DFT results

Calculations on a Zn atom (bonded to 3 O; to 4 O without the defect; 3.97 Å from the defect) at interstitial H (charge -1; as a hydroxyl; nearest metals Zn at 2.5 Å, Ga at 2.8 Å, In at 2.9 Å, Zn at 3.0 Å and Ga at 3.1 Å) in InGaZnO4 quenched into the amorphous state at 270 K ps⁻¹ with LAK on r2SCAN geometries (remark: such values missed their lab check; a learned potential made the glass; metals trap two of the electrons, and in HSE06 such forms are almost never as stable as charge +1; includes a lasting rearrangement of the glass) yield a QCC C_Q for Zn-67 of 42.2 MHz.